Calculated properties

According to HSE06, Zr2BTe [P63/mmc] (remark: without LO-TO splitting) has a highest optical phonon frequency at Γ of 521 cm-1.
At the PET-OMAD-S (machine-learned potential) level, In2Al2As3Bi [Amm2, orthorhombic] shows an enthalpy of formation of -0.2 eV per atom.
According to CAM-B3LYP, AgBiF4 [I41/amd] (+1.6% biaxial strain in the (001) plane) has a volume per atom of 16 Å3/atom.
According to SevenNet-l3i5 (machine-learned potential), CrB-type YCo [Cmcm] (remark: without LO-TO splitting) has a highest optical phonon frequency at Γ of 178 cm-1.
According to HSEsol, TiMoS3Te [P3m1, trigonal] (under an applied pressure of 4 GPa) has a magnetic moment per atom of 0.1 Bohr magnetons per atom.
According to r2SCAN, BaPd2Si [R-3m] (on the lattice of BaPd2Ga) has a DOS near E_F (about ±0.2 eV) of 0.567 states/eV per atom, an average Fermi velocity of 5.863 10⁵ m/s, a direction-averaged Drude plasma frequency of 5.715 eV, an intraband plasma energy for polarisation parallel to the basal plane of 6.917 eV, a (ρλ)_avg over directions of 12.00 10⁻¹⁶ Ω m² and a (ρλ)_ab of 8.248 10⁻¹⁶ Ω m².
At the r2SCAN+D4 level, Ca6SeS4 [C2/m] shows a volume per atom of 25 Å3/atom.
According to LDA, Ti3In [I4/mmm, tetragonal] (uniaxial strain ∥ [001]: +2%) has a minimum optical phonon frequency ω_min at the Γ point (imaginary modes negative) of 125.8 cm-1.
According to PBEsol+DMFT, Mo2GaC MAX phase (uniaxial strain ∥ [1-100]: -2%) has a maximum dynamically screened moment of a d shell in the paramagnetic state of 0.098 μB, a largest unscreened (instantaneous) d-shell local moment of 1.747 μB and a quasiparticle mass enhancement factor m*/m_b of 1.098.
According to MACE-MPA-0+D3(BJ) (machine-learned potential), Mg5S4Te [R3m] has a volume per atom of 24 Å3/atom.
According to PBEsol+DMFT, CoSnCl5F [P1, triclinic] has a maximum dynamically screened moment of a d shell in the paramagnetic state of 2.851 μB and a largest unscreened (instantaneous) d-shell local moment of 2.883 μB.
According to LDA, Sr2Ru4Si3Ge [Amm2, orthorhombic] (under an applied pressure of 10 GPa) has a DOS near E_F (about ±0.2 eV) of 0.385 states/eV per atom.
At the LDA level, MgGaPO [Pca2_1, orthorhombic] (remark: doubtful: it includes the strain energy of another functional's geometry) shows an enthalpy of formation of -1.5 eV per atom.
According to HISS, Mg2PbSiSb4 [I-4, tetragonal] has a volume per atom of 33 Å3/atom.
According to r2SCAN+SOC, YLaRu2Sn2 [P4mm, tetragonal] has a volume per atom of 24 Å3/atom.
According to r2SCAN+D3(BJ), InGeAsS [P3m1, trigonal] has a hole effective mass (harmonic mean over directions) of 0.310 m₀.
At the PBEsol level, YCuNiP2 [I-4m2, tetragonal] (at the lattice parameters of CaCuNiP2) shows a DOS near E_F (about ±0.2 eV) of 0.445 states/eV per atom, a direction-averaged Drude plasma frequency of 4.051 eV, an intraband plasma energy for polarisation parallel to the basal plane of 3.642 eV, a Drude plasma frequency for light polarized along c of 4.764 eV, a (ρλ)_avg over directions of 12.61 10⁻¹⁶ Ω m² and a (ρλ)_ab of 17.77 10⁻¹⁶ Ω m².
According to TM, MnIrTe [F-43m] has a theoretical band gap of 0.0 eV.
According to WC, Ca2PdO4 [Cmmm, orthorhombic] has an enthalpy of formation of -2.1 eV per atom.
According to HSE06, Pt3Cu2 [R-3m] (at 16 GPa) (remark: doubtful: the average over energy may be far from the value at the Fermi level itself, and can even change the other way) has a DOS near E_F (about ±0.2 eV) of 0.464 states/eV per atom.
At the EAM (force field) level, TiWCu [P4/nmm] (+3.6% biaxial strain in the (110) plane, other dimensions held) shows a total energy per atom referenced to zero strain of 37.64 meV/atom and a half-trace of the in-plane stress tensor (compression negative) of 10.24 GPa.
According to PET-OMAD-S (machine-learned potential), Hf5TiS6 [P-62m, hexagonal] has a bulk modulus K of 154 GPa.
According to PBEsol, Cs3WO3F3 [R3, rhombohedral] has a static k value of 9.
At the r2SCAN level, AgNiP [F-43m, cubic] (at the lattice parameters of CuNiP) shows a magnetic moment per atom of 0.0 Bohr magnetons per atom.